GGA-PBEsol run on ZrCs2ClBr5 in I4mm (remark: without LO-TO splitting) finished: highest phonon wavenumber at q = 0 (without LO–TO splitting) = 299 1/cm